formula; space group; functional; average distance from the Cd site to its first coordination shell [Å]
Al1 Cd4 In1 Si2 Sr2; C2; r2SCAN; 2.796